DFT results

PBEsol run on Ag2Mg2CO (space group R3m), biaxially strained by +1.6% in the (0001) plane finished: electronic density of states near the Fermi level (within about 0.2 eV) = 0.335 states/eV per atom, ΔE vs. the undeformed cell = 2.817 meV atom⁻¹, average in-plane stress (σxx + σyy)/2 (tensile > 0) = 1.809 GPa
PBEsol run on LiCNi3 (space group Pm-3m) finished: electronic density of states near the Fermi level (within about 0.2 eV) = 0.866 states/eV per atom, spin polarization near EF = 21.52 %, largest local magnetic moment (spin contribution) = 0.176 μB
LDA run on In2B3N3As2 (space group R3m) (remark: doubtful) finished: electronic density of states near the Fermi level (within about 0.2 eV) = 0.164 states/eV per atom
PBEsol run on MnGa2GeO6 (space group P-6m2) finished: electronic density of states near the Fermi level (within about 0.2 eV) = 0.153 states/eV per atom, spin polarization near EF = 24.63 %, largest local magnetic moment (spin contribution) = 3.924 μB
WC run on HfTa3 (space group Cmmm), +3% uniaxial strain along [001] finished: electronic density of states near the Fermi level (within about 0.2 eV) = 1.498 states/eV per atom
TPSS run on ordered Sn0.5Ge0.5Pb3 (space group P-42m), biaxially strained by -0.75% in the (001) plane finished: electronic density of states near the Fermi level (within about 0.2 eV) = 0.244 states/eV per atom
SCAN run on Na3Sb (space group Pmm2), uniaxial strain ∥ [010]: +1.6% (remark: doubtful) finished: electronic density of states near the Fermi level (within about 0.2 eV) = 0.213 states/eV per atom, average electron speed at the Fermi level = 7.070 10⁵ m/s
PBEsol run on CoCu3Al5 (space group P2/m), P = 6 GPa finished: electronic density of states near the Fermi level (within about 0.2 eV) = 0.429 states/eV per atom, spin polarization near EF = -3.30 %
PBE+D3(BJ) run on NbWS4 (space group Cm), +5.4% shear, axes [001] and [010] finished: electronic density of states near the Fermi level (within about 0.2 eV) = 0.461 states/eV per atom, ΔE vs. the undeformed cell = 13.45 meV atom⁻¹, shearing stress (τ) = 4.422 GPa
PBEsol run on MoNiSi (space group F-43m) finished: electronic density of states near the Fermi level (within about 0.2 eV) = 1.173 states/eV per atom, average electron speed at the Fermi level = 2.037 10⁵ m/s, spin polarization near EF = 16.84 %, largest local magnetic moment (spin contribution) = 0.808 μB
PBEsol run on Nb2ReS6, freestanding sheet finished: electronic density of states near the Fermi level (within about 0.2 eV) = 0.393 states/eV per atom
rSCAN run on Cu7Ni (space group Fm-3m) finished: electronic density of states near the Fermi level (within about 0.2 eV) = 0.298 states/eV per atom
PW91 run on Ti2GeSi3 (space group C2) finished: electronic density of states near the Fermi level (within about 0.2 eV) = 0.366 states/eV per atom
optB86b-vdW run on Ti4Mo2AlSn (space group R-3m) finished: electronic density of states near the Fermi level (within about 0.2 eV) = 0.539 states/eV per atom
r2SCAN run on Ba2VRuO6 (space group P4/mmm), +2.4% shear, axes [100] and [001] finished: electronic density of states near the Fermi level (within about 0.2 eV) = 0.242 states/eV per atom, largest local magnetic moment (spin contribution) = 1.069 μB
r2SCAN run on ordered LaSe0.75S0.25 (space group Pm-3m), with the lattice vectors of Lu4Se3S finished: electronic density of states near the Fermi level (within about 0.2 eV) = 0.414 states/eV per atom, G_VRH = 48.64 GPa, isotropic Young's modulus in the Voigt–Reuss–Hill (VRH) scheme = 135.5 GPa, stiffness matrix element C11 = 529.3 GPa, stiffness matrix element C12 = 52.48 GPa, stiffness matrix element C44 = 0.84 GPa
PBEsol run on RhO2, freestanding sheet finished: electronic density of states near the Fermi level (within about 0.2 eV) = 0.951 states/eV per atom
r2SCAN run on Ba2FeNbO6 (space group P4/mmm), started as Amm2 finished: electronic density of states near the Fermi level (within about 0.2 eV) = 0.141 states/eV per atom, spin polarization near EF = -52.18 %, largest local magnetic moment (spin contribution) = 3.801 μB, energy difference ΔE with respect to the P4/mmm phase = 0.00 meV atom⁻¹
PBE run on B2 RuAl, uniaxial strain ∥ [001]: -0.8% finished: electronic density of states near the Fermi level (within about 0.2 eV) = 0.803 states/eV per atom, average electron speed at the Fermi level = 5.513 10⁵ m/s, ΔE vs. the undeformed cell = 0.617 meV atom⁻¹, applied uniaxial stress (σ > 0 for tension) = -1.857 GPa
TPSS run on Ru2Pt (space group P-62m) finished: electronic density of states near the Fermi level (within about 0.2 eV) = 1.176 states/eV per atom
LDA (VWN) run on Li2Sn (space group Fm-3m) finished: electronic density of states near the Fermi level (within about 0.2 eV) = 0.665 states/eV per atom, average electron speed at the Fermi level = 6.365 10⁵ m/s
PBE+D3(BJ) run on PtSSe (space group C2/m), -2.4% (001) biaxial strain, out-of-plane dimension fixed (remark: doubtful) finished: electronic density of states near the Fermi level (within about 0.2 eV) = 0.160 states/eV per atom
PBE run on KGdCr2O6 (space group P4/mmm), -4.5% (001) biaxial strain, out-of-plane dimension fixed finished: electronic density of states near the Fermi level (within about 0.2 eV) = 0.557 states/eV per atom, spin polarization near EF = 97.21 %, largest local magnetic moment (spin contribution) = 6.794 μB, ΔE vs. the undeformed cell = 63.48 meV atom⁻¹, average in-plane stress (σxx + σyy)/2 (tensile > 0) = -21.95 GPa
PBE run on PtNi5Si3 (space group Amm2) finished: electronic density of states near the Fermi level (within about 0.2 eV) = 0.254 states/eV per atom
WC run on MnFe (space group Pm-3m), uniaxial strain ∥ [111]: -3% finished: electronic density of states near the Fermi level (within about 0.2 eV) = 1.128 states/eV per atom, average electron speed at the Fermi level = 3.049 10⁵ m/s, spin polarization near EF = 56.04 %, largest local magnetic moment (spin contribution) = 1.594 μB
PBEsol run on InGaNSb (space group R3m), biaxially strained by +2.4% in the (10-10) plane finished: electronic density of states near the Fermi level (within about 0.2 eV) = 0.251 states/eV per atom, average in-plane stress (σxx + σyy)/2 (tensile > 0) = 2.288 GPa
LDA run on Ga2S2Se (space group P-3m1) finished: electronic density of states near the Fermi level (within about 0.2 eV) = 0.439 states/eV per atom
revTPSS run on Hf4WC5 (space group R-3m) finished: electronic density of states near the Fermi level (within about 0.2 eV) = 0.197 states/eV per atom
LDA run on ordered TiS0.5Se1.5 (space group P3m1), with the lattice vectors of Mo2SSe3 finished: electronic density of states near the Fermi level (within about 0.2 eV) = 0.421 states/eV per atom
PBEsol run on CuBiTe2 (space group R3m) finished: electronic density of states near the Fermi level (within about 0.2 eV) = 0.327 states/eV per atom
r2SCAN run on Li6CSe (space group P-6m2), P = 6 GPa finished: electronic density of states near the Fermi level (within about 0.2 eV) = 0.088 states/eV per atom
PBEsol run on ordered InTe0.6S0.4 (space group I4/mmm), uniaxial strain ∥ [100]: -4.5% finished: electronic density of states near the Fermi level (within about 0.2 eV) = 0.397 states/eV per atom, ΔE vs. the undeformed cell = 7.197 meV atom⁻¹, applied uniaxial stress (σ > 0 for tension) = -2.069 GPa